First-principles data

According to r²SCAN+rVV10, the reaction O-Si(nPr)(OMe)2* + H → O-Si(OMe)2* + C3H8 (ligand's removal by a hydrogen atom; following O-H* + Si(nPr)(OMe)3 → O-Si(nPr)(OMe)2* + MeOH; the grafted Si is bonded to one O of the surface) on hydroxylated α-cristobalite SiO2(101) with 4.9 single silanols per nm² (1.63 nm² cell) has a H-C distance at the transition state (a bond that the reaction forms) of 1.42 Å, a Si-C distance at the transition state (a bond that the reaction breaks) of 2.16 Å and a lower bound on the transition state's imaginary frequency of 1187 cm-1.